Computed values

At the r2SCAN meta-GGA level, orthorhombic MnBeKS<sub>3</sub> in Cmcm, #63 shows a principal EFG component V<sub>zz</sub> at the K site of -1.92 ×10²¹ V/m², a quadrupole asymmetry parameter for potassium of 0.32, an unsigned quadrupole coupling constant (QCC) of K of 2.79 MHz, a highest pure quadrupole resonance frequency of potassium of 1.42 MHz, a principal EFG component V<sub>zz</sub> at the Be site of -0.087 ×10²¹ V/m² and a quadrupole asymmetry parameter for beryllium of 0.02.
According to r2SCAN meta-GGA, monoclinic ZnCdK<sub>4</sub>Ge<sub>2</sub> in C2/m, #12 has a principal EFG component V<sub>zz</sub> at the Zn site of -13.6 ×10²¹ V/m², a quadrupole asymmetry parameter for zinc of 0.21, an unsigned quadrupole coupling constant (QCC) of Zn of 40.2 MHz, a highest pure quadrupole resonance frequency of zinc of 12.0 MHz, a principal EFG component V<sub>zz</sub> at the Ge site of 3.08 ×10²¹ V/m² and a quadrupole asymmetry parameter for germanium of 0.43.